Computed values

Li<sub>2</sub>MgPb (space group P6<sub>3</sub>/mmc, No. 194), neutral antisite Li on the Pb sublattice (Li<sub>Pb</sub>), 24-atom supercell, referenced to the pure elements
functional: r2SCAN
formation energy: 2.3 eV

Ga<sub>3</sub>Sb<sub>2</sub>As (space group Imm2, No. 44), neutral Sb self-interstitial (Sb<sub>i</sub>), 30-atom supercell, referenced to the pure elements
functional: PBEsol
formation energy: 2.8 eV

wurtzite ZnSe (space group P6<sub>3</sub>mc, No. 186), neutral Se-site vacancy (V<sub>Se</sub>), Se-rich limit, 36-atom supercell
functional: SevenNet-0 (machine-learned potential)
formation energy: 3.7 eV

TlGaSe<sub>2</sub> (space group P-6m2, No. 187), neutral antisite Tl on the Ga sublattice (Tl<sub>Ga</sub>), 32-atom supercell, referenced to the pure elements
functional: LDA
remark: doubtful: it includes the strain energy of another functional's geometry
formation energy: 0.6 eV

AlIn3P4 (space group P-43m), neutral P-on-In antisite, 32-atom cell, from the pure elements
functional: PBEsol
remark: doubtful: it includes the strain energy of another functional's geometry
formation energy: 2.3 eV

Zn5S4Se (space group I-4), neutral Zn vacancy (next to 3 S and 1 Se), 30-atom cell, from the pure elements
functional: PBE
formation energy: 3.9 eV

HfNiSi (space group I-4m2, No. 119), neutral Si-site vacancy (V<sub>Si</sub>), -0.75% biaxial strain in the (001) plane of the ordered structure, 24-atom supercell, referenced to the pure elements
functional: MACE-MPA-0 (machine-learned potential)
formation energy: 3.9 eV

TaMoS<sub>4</sub>, neutral antisite Ta on the Mo sublattice (Ta<sub>Mo</sub>) in a sheet, 36-atom supercell, referenced to the pure elements
functional: optB88-vdW
remark: doubtful: it includes the strain energy of another functional's geometry
formation energy: -0.8 eV

MoIr (space group R-3m, No. 166), neutral C interstitial (C<sub>i</sub>), Ir-rich limit, 32-atom supercell
functional: r2SCAN+SOC
remark: doubtful: it includes the strain energy of another functional's geometry
formation energy: 1.1 eV

MoSSe (space group P-6m2), neutral Mo-on-Se antisite, 24-atom cell, from the pure elements
functional: optB88-vdW
remark: doubtful: it includes the strain energy of another functional's geometry
formation energy: 4.4 eV

normal spinel Zn<sub>2</sub>SnO<sub>4</sub>, neutral O-site vacancy (V<sub>O</sub>), 28-atom supercell, referenced to the pure elements
functional: r2SCAN
formation energy: 3.0 eV

ordered Sc<sub>0.875</sub>In<sub>0.125</sub>N (space group C2/m, No. 12), neutral Sc-site vacancy (V<sub>Sc</sub>) (site 4 of 4), 32-atom supercell, referenced to the pure elements
functional: vdW-DF-cx
remark: doubtful: it includes the strain energy of another functional's geometry
formation energy: 9.9 eV